Computed values

Ta3Co3GaSiAs (C2221, #20); DD-r2SCANH with spin-orbit coupling; E_g^dir − E_g (DD-r2SCANH) 0.00 eV
Cs3Nb9Sb7 (P-6m2, #187); r2SCAN+rVV10; cell volume per atom 27.9 Å3/atom
K3Y3AgMg4GaSe3S9 (P3); r2SCAN; volumetric mass density 3.27 g/cm^3; E_hull (compound itself excluded from the hull) 28 meV per atom; cohesive energy 4.27 eV per atom
(1 1 2)-oriented double perovskite Sr2CaWO6 surface (P21/c, #14); r2SCAN+rVV10; specific surface energy 1.36 J/m²
Ti8O15 (C2/m, #12); r2SCAN; area-weighted mean surface energy from the Wulff construction 0.94 J/m²; Wulff area ratio A_{hkl}/A_total for the dominant form 32 %; equilibrium crystal shape (ECS) flatness 1.11; elongation of the Wulff shape 1.21; Wulff shape sphericity Ψ 0.87; nanoparticle formation energy (size 5 nm) -3.163 eV per atom
tetragonal barium carbodiimide; r2SCAN+rVV10; net magnetic moment μ 0.00 Bohr magnetons per atom
(20-23)-oriented TiMoC2 surface (P63/mmc, #194); r2SCAN; specific surface energy 3.01 J/m²
(1 0 1)-oriented HfMnSi surface (Pnma, #62); r2SCAN (remark: on (101), with the saddle 0.58 eV below the gas); energy barrier for dissociating gaseous NH3 on the surface (r²SCAN) 0.00 eV
Ba2(SO4)2·H2O (P21, #4); a search for surface states (r2SCAN); computed extent of occupied surface states into the band gap 0.08 eV
(01-12)-oriented ZnGe2Te surface (P-3m1, #164); r2SCAN; WF 4.95 eV
K17Na12 (I-43m, #217); r2SCAN; enthalpy of formation 0.01 eV per atom
LaCu3Rh4O12 (Im-3, #204); r2SCAN; net magnetic moment μ 0.00 Bohr magnetons per atom
(0 0 1)-oriented ScZr2Ni2 surface (C2/m, #12), spin-restricted; r2SCAN; WF 3.77 eV
Cs3PS4 (Pnma, #62); r2SCAN; G-modulus 6 GPa; modulus of elasticity 16 GPa
LaAuO (P4/nmm, #129); r2SCAN; computed direct band gap 1.00 eV
Y2NiRhBi2 (P-4m2); r2SCAN; net magnetic moment μ 0.00 Bohr magnetons per atom